{"compound": "orthorhombic GaRu8Ge2", "space_group": "Immm", "method": "GGA-PBEsol", "frequency of the lowest Γ-point optical mode (negative values denote imaginary frequencies) [cm^-1]": 68.53}
{"compound": "cubic RhAgCs2F6", "space_group": "Fm-3m", "method": "GGA-PBEsol", "m_e* [mₑ]": 0.93}
{"compound": "Ru5Pt4", "space_group": "I4/mmm", "system": "+3% uniaxial strain along [110], other dimensions held", "method": "HSE06", "near-Fermi-level density of states (DOS, window half-width ≈ 0.2 eV) [states/eV per atom]": 0.588, "strain energy E_s [meV/atom]": 19.45, "uniaxial stress (+ tensile, − compressive) [GPa]": 14.31}
{"compound": "tetragonal ZrBi2Ag2O4Se2", "space_group": "I4/mmm", "system": "+1.5% (001) biaxial strain", "method": "r²SCAN", "absorption edge at α = 10 μm⁻¹ [eV]": 1.903, "spectral reflectance at 589 nm [%]": 34.81, "index of refraction at 589 nm": 3.624, "index of refraction at 193 nm": 1.876, "193 nm extinction coefficient": 1.867}
{"compound": "trigonal Sn3Al3Cu4", "space_group": "P3m1", "method": "MACE-MPA-0 (machine-learned potential)", "elastic stiffness coefficient c44 [GPa]": 32.52, "VRH Poisson's ratio": 0.340, "longitudinal sound velocity v_l (polycrystalline) [km s⁻¹]": 4.208, "transverse sound velocity v_t of the polycrystalline aggregate [km s⁻¹]": 2.071, "θ_D^el [K]": 261.6}
{"compound": "hexagonal Cd3Ru2Y", "space_group": "P6/mmm", "system": "pressurized to 5 GPa", "method": "HISS", "near-Fermi-level density of states (DOS, window half-width ≈ 0.2 eV) [states/eV per atom]": 0.690}
{"compound": "Cs2InBiI6", "space_group": "R3", "method": "GGA-PBEsol", "remark": "doubtful: the cell's symmetry or starting geometry may have kept it from a lower structure", "hole effective mass (harmonic mean over directions) [mₑ]": 0.056}
{"compound": "monoclinic Sn2Hg3Se2Te3", "space_group": "C2/m", "method": "GGA-PBEsol", "avg. NN distance at the Hg site (6 neighbors) [Å]": 2.964}
{"compound": "hexagonal Ir3Ta3Ge2Si", "space_group": "P-62m", "method": "r²SCAN", "remark": "doubtful: the average over energy may be far from the value at the Fermi level itself, and can even change the other way", "near-Fermi-level density of states (DOS, window half-width ≈ 0.2 eV) [states/eV per atom]": 0.783}
{"compound": "1T-TiSe2", "space_group": "P-3m1", "system": "at 0.5 GPa", "method": "PBEsol+DMFT", "maximum PM-phase persistent d-shell moment [μ_B]": 0.051, "largest instantaneous d-shell magnetic moment [μ_B]": 1.472, "mass enhancement m*/m": 1.092}
{"compound": "cubic AlCuF4", "space_group": "P-43m", "system": "pressurized to 6 GPa", "method": "r²SCAN", "m_e* [mₑ]": 0.54}
{"compound": "Hf4Pd", "space_group": "I4/mmm", "method": "GGA-PBEsol", "formation energy per atom [eV/atom]": -0.28}